Calculated properties

Q: What does r2SCAN+rVV10 give for a surface O atom (bonded to H and 3 La; 0.5 Å above the adsorbate-free surface's top heavy atom) beside reacted HF (split into F (on La) and H (on O)) on clean hexagonal La<sub>2</sub>O<sub>3</sub>(0001) (coverage = 0.83/nm2) (remark: other products may be lower)?
A: The bond length O-H is 0.96 Å, the shortest bond length O-La is 2.40 Å and the longest bond length O-La is 2.63 Å.

Q: What does r2SCAN+rVV10 give for an O atom (bonded to H and C; donating an H bond to O) of intact adsorbed acetylacetone (enol) on β-Ga<sub>2</sub>O<sub>3</sub> (010) surface without adsorbates (coverage = 0.73/nm2) (remark: the surface is metastable, as it has a lower form; at best metastable, as a reacted form is lower; a bond of the surface opens)?
A: The bond length O-H is 0.98 Å, the bond length O-C is 1.39 Å, the hydrogen-bond length from H to its acceptor (donated to O) is 1.91 Å and the height above the adsorbate-free surface's top heavy atom is 2.2 Å.

Task: estimate the r2SCAN+rVV10 result for an O atom (in HO2; bonded to H and O, and to Hf of the surface; donating an H bond to O) of reacted H2O2 (split into HO2 (on Hf) and H (on O)) on clean m-HfO<sub>2</sub>(001) (coverage = 0.95/nm2) (remark: the surface is metastable, as it has a lower form; other products may be lower).
Answer: bond length O-H 1.02 Å, bond length O-O 1.49 Å, bond length O-Hf (to the surface) 2.23 Å, hydrogen-bond length from H to its acceptor (donated to O) 1.63 Å and height above the adsorbate-free surface's top heavy atom 0.8 Å

Task: estimate the r2SCAN+rVV10 result for a surface O atom (bonded to H, Si and Ge; 1.4 Å below the adsorbate-free surface's top heavy atom) beside intact adsorbed RuO4 on Si<sub>0.5</sub>Ge<sub>0.5</sub>(100) with every Si–Ge dimer saturated by OH (on Si) and H (on Ge), adjacent dimers in a row oppositely oriented (coverage = 0.82/nm2) (remark: one random arrangement of the alloy; at best metastable, as a reacted form is lower; a bond of the surface opens).
Answer: bond length O-H 0.97 Å, bond length O-Si 1.77 Å and bond length O-Ge 2.01 Å

Task: estimate the r2SCAN+rVV10 result for a surface O atom (bonded to H and Ge, and to Al of the adsorbate; level with the adsorbate-free surface's top heavy atom) beside the adsorbed product of the step O-H* + AlMe3 → O-AlMe2* + CH4 on Ge(100)-(2×1), with one OH and one H on each dimer, and every OH on the same side of the row (coverage 0.78 per nm²) (remark: the product may have lower forms).
Answer: bond length O-H 0.97 Å, bond length O-Ge 1.89 Å and bond length O-Al (to the adsorbate) 1.97 Å

Q: What does r2SCAN+rVV10 give for a surface O atom (bonded to H and In, and to Al of the adsorbate; 0.8 Å above the adsorbate-free surface's top heavy atom) beside the adsorbed product of the step O-H* + AlCl3 → O-AlCl2* + HCl on hydroxylated cubic bixbyite In<sub>2</sub>O<sub>3</sub>(111) (3.4 bridging OH/nm²) (coverage = 0.56/nm2) (remark: the product may have lower forms)?
A: The bond length O-H is 0.96 Å, the bond length O-In is 2.23 Å and the bond length O-Al (to the adsorbate) is 1.80 Å.

Q: What does r2SCAN+rVV10 give for an O atom (bonded to H and S; donating an H bond to O) of intact adsorbed MeSO3H on hydroxylated m-ZrO<sub>2</sub>(-111) at a bridging OH coverage of 4.5 nm⁻² (coverage = 0.75/nm2) (remark: at best metastable, as a reacted form is lower; a bond of the surface opens)?
A: The bond length O-H is 1.08 Å, the bond length O-S is 1.54 Å, the hydrogen-bond length from H to its acceptor (donated to O) is 1.37 Å and the height above the adsorbate-free surface's top heavy atom is 1.6 Å.

Task: estimate the r2SCAN+rVV10 result for an O atom (in OH; bonded to H, and to 2 Pt of the surface; donating an H bond to O) of reacted H2O2 (split into 2 × OH (on Pt)) on clean Pt(111) surface (coverage = 0.94/nm2) (remark: other products may be lower).
Answer: bond length O-H 1.03 Å, bond length O-Pt (to the surface) 2.07 Å, hydrogen-bond length from H to its acceptor (donated to O) 1.51 Å and height above the adsorbate-free surface's top heavy atom 1.6 Å